one-shot HSE06 on r2SCAN+rVV10 orbitals and geometries predicts that an unsupported 6-cation-layer Hf0.5Zr0.5O2 (001) slab cleaved from the tetragonal P42/nmc phase (1 O replaced (2 F for each) per 26 Å² surface cell per side, layer-by-layer Hf/Zr ordering, indices of the 3.6 × 3.6 × 5.2 Å bulk cell) (remark: not checked against measurements; the film left that phase as it relaxed, and what it became depends on the search; the bare film is only metastable) has a ΔE per O → 2 F exchange vs. the bare slab (HF in, H2O out, negative if favorable) of -2.786 eV.